When the Sr-Ir-Zn-Sn compound SrIrZnSn [R3m] is calculated with DFT-r2SCAN, the ε_2^inter(0.5 eV) is 5.6, the ε_2^inter(0.75 eV) is 18, the ε_2^inter(1 eV) is 53, the ε_2^inter(1.25 eV) is 44, the ε_2^inter(1.5 eV) is 26 and the ε_2^inter(2 eV) is 10.
When the Y-Pt compound Y3Pt5 [Cmmm] is calculated with DFT-r2SCAN, the ε_2^inter(0.5 eV) is 55, the ε_2^inter(0.75 eV) is 46, the ε_2^inter(1 eV) is 38, the ε_2^inter(1.25 eV) is 31, the ε_2^inter(1.5 eV) is 28 and the ε_2^inter(2 eV) is 18.
We ran DFT-r2SCAN on the Zr-Pd-Al compound Zr6Pd7Al16 [Fm-3m] and found that its ε_2^inter(0.5 eV) is 41, its ε_2^inter(0.75 eV) is 24, its ε_2^inter(1 eV) is 23, its ε_2^inter(1.25 eV) is 24, its ε_2^inter(1.5 eV) is 28 and its ε_2^inter(2 eV) is 25.
When TiTa4W3 [Pmmm] is calculated with DFT-r2SCAN, the ε_2^inter(3 eV) is 17 and the ε_2^inter(5 eV) is 20.
When RhIrZnGe [F-43m] is calculated with DFT-r2SCAN, the ε_2^inter(3 eV) is 14 and the ε_2^inter(5 eV) is 7.5.
We ran DFT-r2SCAN on A15 CoV3 and found that its ε_2^inter(3 eV) is 18 and its ε_2^inter(5 eV) is 11.
We ran DFT-r2SCAN on the Nb-Pd-In compound NbPd9In2 [P4/mmm] and found that its ε_2^inter(0.5 eV) is 32, its ε_2^inter(0.75 eV) is 38, its ε_2^inter(1 eV) is 40, its ε_2^inter(1.25 eV) is 49, its ε_2^inter(1.5 eV) is 46 and its ε_2^inter(2 eV) is 38.
We ran DFT-r2SCAN on the La-Ir-Al compound LaIrAl3 [I4mm] and found that its ε_2^inter(0.5 eV) is 69, its ε_2^inter(0.75 eV) is 65, its ε_2^inter(1 eV) is 40, its ε_2^inter(1.25 eV) is 24, its ε_2^inter(1.5 eV) is 22 and its ε_2^inter(2 eV) is 16.
When calcium platinum phosphide (CaPt3P) [P4mm] is calculated with DFT-r2SCAN, the ε_2^inter(0.5 eV) is 23, the ε_2^inter(0.75 eV) is 22, the ε_2^inter(1 eV) is 20, the ε_2^inter(1.25 eV) is 25, the ε_2^inter(1.5 eV) is 34 and the ε_2^inter(2 eV) is 19.
We ran DFT-r2SCAN on the La-Cu-Zn compound LaCuZn3 [Cmcm] and found that its ε_2^inter(3 eV) is 6.6 and its ε_2^inter(5 eV) is 7.2.
We ran DFT-r2SCAN on Ca2Mg3Zn4 [Cmce] and found that its ε_2^inter(0.5 eV) is 112, its ε_2^inter(0.75 eV) is 58, its ε_2^inter(1 eV) is 41, its ε_2^inter(1.25 eV) is 33, its ε_2^inter(1.5 eV) is 27 and its ε_2^inter(2 eV) is 14.
We ran DFT-r2SCAN on calcium rhodium silicide (Ca2Rh12Si7) [P-3] and found that its ε_2^inter(3 eV) is 13 and its ε_2^inter(5 eV) is 6.6.
We ran DFT-r2SCAN on the Y-Ni-Sn compound YNi5Sn2 [Immm] and found that its ε_2^inter(3 eV) is 11 and its ε_2^inter(5 eV) is 8.4.
We ran DFT-r2SCAN on the Ba-Cu compound BaCu3 [R-3m] and found that its ε_2^inter(0.5 eV) is 70, its ε_2^inter(0.75 eV) is 57, its ε_2^inter(1 eV) is 29, its ε_2^inter(1.25 eV) is 17, its ε_2^inter(1.5 eV) is 12 and its ε_2^inter(2 eV) is 8.7.
We ran DFT-r2SCAN on lithium lanthanum zinc germanide (LiLaZn2Ge2) [P-3m1] and found that its ε_2^inter(3 eV) is 18 and its ε_2^inter(5 eV) is 9.8.
We ran r2SCAN+rVV10 on Ru2I5Cl [Amm2] and found that its ε_2^inter(3 eV) is 6.7 and its ε_2^inter(5 eV) is 3.4.